Calculated properties

Rh$_{7}$Cr$_{3}$ [C2/m] was studied in MACE-MPA-0 (machine-learned potential) (remark: not the ground state), where its mean atomic volume equals 14 Å³ per atom.